Calculated properties

* monoclinic Ta₂SnMoS₆Se₂ [Pm], 1 + 1 superlattice: TM electronic density of states near the Fermi level (within about 0.4 eV) 0.408 states/eV per atom
* monoclinic Ti₈CoIr [P2₁/m], 2 + 2 superlattice: DFT-LDA electronic density of states near the Fermi level (within about 0.4 eV) 1.319 states/eV per atom